tetragonal Fe<sub>2</sub>CoNi (space group No. 123) by EAM (force field) (remark: without LO-TO splitting) -> highest-frequency Γ mode without LO–TO splitting 301 cm^-1
RuFeAl2 (space group P4/mmm), at 6 GPa by PBE -> calculated band gap E<sub>g</sub> 0.00 eV
trigonal InAl<sub>5</sub>P<sub>6</sub> (space group No. 156) by PBE -> electron effective mass 0.40 m_0
Li2TaSbO6 (space group R3) by PBEsol -> enthalpy of formation -2.21 eV per atom
ZrNb2N3 (space group P-3m1) by PBEsol -> volume 10.9 A^3/atom
rhombohedral NbRu<sub>11</sub> (space group No. 155) by PBE -> volume 14.1 A^3/atom
rhombohedral SrIn<sub>2</sub>TiO<sub>6</sub> (space group No. 155) by AM05 -> volume 13.3 A^3/atom
monoclinic PtNi<sub>3</sub>GeSi<sub>3</sub> (space group No. 6), at 2 GPa by MACE-MPA-0 (machine-learned potential) -> volume 13.2 A^3/atom
orthorhombic PdPtGeSi (space group No. 31) by PET-OMat-S (machine-learned potential) -> enthalpy of formation -0.53 eV per atom
monoclinic HfZrTiSiO<sub>8</sub> (space group No. 3) by r2SCAN (remark: doubtful) -> electron effective mass 1.17 m_0
tetragonal ordered Mg<sub>0.5</sub>Cd<sub>0.25</sub>Zn<sub>0.25</sub>S (space group No. 121), -1.2% biaxial strain in the (001) plane by LDA -> calculated E<sub>g</sub> (direct) 2.118 eV
hexagonal TaWAl (space group No. 187) by EAM (force field) (remark: without LO-TO splitting) -> highest-frequency Γ mode without LO–TO splitting 255 cm^-1
tetragonal HfWO<sub>4</sub> (space group No. 123), +1% biaxial strain in the (110) plane by PBEsol -> density of states within about 0.2 eV of the Fermi energy 0.731 states/eV per atom, energy relative to the unstrained structure 3.508 meV atom⁻¹, average in-plane normal stress (+ tensile, − compressive) 5.531 GPa
trigonal ordered Mg<sub>0.5</sub>Zn<sub>0.5</sub>O (space group No. 156), -1% biaxial strain in the (0001) plane by LDA -> relative change in the (0001) interplanar spacing 1.141 %
zinc blende Si<sub>0.5</sub>Ge<sub>0.5</sub> (space group No. 216), +3.6% shear strain between [110] and [001] by Tersoff (force field) -> energy relative to the unstrained structure 5.982 meV atom⁻¹, shear stress component 2.497 GPa
rhombohedral Cr<sub>2</sub>BiCo<sub>3</sub>O<sub>8</sub> (space group No. 166) by PBE+U -> volume 11.9 A^3/atom
orthorhombic ordered Ta<sub>0.5</sub>Nb<sub>0.5</sub>B (space group No. 38), +2.25% shear strain between [001] and [100] by PBEsol -> density of states within about 0.2 eV of the Fermi energy 0.222 states/eV per atom, mean carrier speed at the Fermi energy 6.080 10⁵ m/s, energy relative to the unstrained structure 3.704 meV atom⁻¹, shear stress component 4.737 GPa
trigonal InGa<sub>2</sub>PAs<sub>2</sub> (space group No. 156) by PBE -> softest optical mode frequency at q = 0 (negative if unstable) 45.71 cm^-1
cubic LiGaF<sub>4</sub> (space group No. 215) by PBEsol -> bulk modulus K 46 GPa
tetragonal SrZrO<sub>3</sub> (space group No. 99), at 6 GPa by GW (G₀W₀@PBE) -> calculated E<sub>g</sub> (direct) 5.327 eV
CoNiIn2 (space group P4/mmm), +2% biaxial strain in the (100) plane by r2SCAN -> density of states within about 0.2 eV of the Fermi energy 0.434 states/eV per atom, mean carrier speed at the Fermi energy 6.062 10⁵ m/s, spin polarization ratio near the Fermi energy -21.10 %, largest local spin magnetic moment μ<sub>spin</sub> 1.296 μ_B
monoclinic Sb<sub>3</sub>AlPAs<sub>3</sub> (space group No. 6) by SCAN -> density of states within about 0.2 eV of the Fermi energy 0.184 states/eV per atom
orthorhombic InGa<sub>6</sub>Sb<sub>7</sub> (space group No. 44), -0.75% uniaxial strain along [010] by MACE-MPA-0 (machine-learned potential) -> volume 30.6 A^3/atom
tetragonal ordered Sc<sub>0.5</sub>Ga<sub>0.5</sub>N (space group No. 115), +3% uniaxial strain along [100] by PET-OMat-S (machine-learned potential) -> energy relative to the unstrained structure 6.429 meV atom⁻¹, uniaxial tensile stress (negative in compression) 5.116 GPa
monoclinic ordered Sn<sub>0.25</sub>Si<sub>0.75</sub>O<sub>2</sub> (space group No. 5), -3.6% biaxial strain in the (001) plane, other dimensions held by PBEsol -> average distance from each atom to its closest neighbor 1.653 Å, minimum first-shell coordination distance d<sub>min</sub> of Sn 1.943 Å, maximum first-shell bond length around tin 1.955 Å
MgI<sub>2</sub>, atomically thin sheet by PBEsol -> softest optical mode frequency at q = 0 (negative if unstable) 34.14 cm^-1
trigonal HfTa<sub>3</sub>Nb<sub>2</sub>N<sub>6</sub> (space group No. 156) by PBE -> calculated band gap E<sub>g</sub> 0.00 eV
monoclinic ordered Ge<sub>0.2</sub>Si<sub>0.8</sub>C (space group No. 8), at 4 GPa by GFN1-xTB (tight binding) -> hole conductivity effective mass (directional harmonic mean) 0.703 m_0
Cu6Hg3As4S12 (space group R3), +1.5% uniaxial strain along [0001] by r²SCAN0 -> calculated band gap E<sub>g</sub> 2.14 eV
trigonal MgZn<sub>5</sub>Se<sub>3</sub>Te<sub>3</sub> (space group No. 156), +1.12% shear strain between [11-20] and [0001] by vdW-DF-cx (remark: doubtful: the differences between the cells may be largely numerical noise or rounding) -> hole conductivity effective mass (directional harmonic mean) 0.257 m_0
tetragonal Na<sub>4</sub>CuTl<sub>3</sub> (space group No. 115) by PET-OMAD-S (machine-learned potential) (remark: without LO-TO splitting) -> highest-frequency Γ mode without LO–TO splitting 200 cm^-1
SbGaAs2 (space group P-4m2) by PBE -> softest optical mode frequency at q = 0 (negative if unstable) 36.51 cm^-1